DFT results

Q: What does DFT (PBEsol) give for V4Li2Na2Se5S3 (Cm) (remark: doubtful)?
A: The mean electron mass is 0.83 electron masses.

Task: estimate the DFT (PBEsol) result for Al5N3As2 (C2).
Answer: mean electron mass 0.28 electron masses

Task: estimate the rSCAN result for InAl3O4 (Amm2).
Answer: mean electron mass 0.94 electron masses

In the lab, Bi2Te3 (R-3m) shows an electron mass of 0.58 m_e (tetradymite, density-of-states).
Q: What does r2SCAN+D3(BJ) give for rhombohedral Bi2Te3 (R-3m)?
A: The mean electron mass is 0.12 electron masses.

Task: estimate the HSE06+D3 result for a 2D form of ZnPbTe2 (P3m1) (thickness of 2 layers).
Answer: mean electron mass 0.12 electron masses

Task: estimate the DFT (PBEsol) result for Zn7MgHg2Se2Te8 (Cm) (remark: doubtful: the gap is so narrow that the bands may be inverted).
Answer: mean electron mass 0.05 electron masses

Task: estimate the revTPSS result for MoKCs2Br4Cl2 (I4/mmm).
Answer: mean electron mass 1.88 electron masses

Task: estimate the GAM result for a 2D form of HgCdTe2 (P2_1/c) (1-layer).
Answer: mean electron mass 0.13 electron masses